Computed values

We ran r2SCAN+rVV10 on the (215) surface of MoCr2Mn2 in I4/mmm and found that its surface energy per unit area is 2.6 J/m².